Computed values

1. tetragonal MnRuPtCo (space group P4mm), in the unit cell of MnFePtCo: DFT (PBE) density of states within about 0.2 eV of the Fermi level 1.235 states/eV per atom, mean Fermi velocity 2.270 10⁵ m/s, spin polarisation near the Fermi level -5.24 %, largest spin moment on one atom 3.283 μB
2. orthorhombic PdCoSi2 (space group Pmn2_1): DFT (PBEsol) density of states within about 0.2 eV of the Fermi level 0.328 states/eV per atom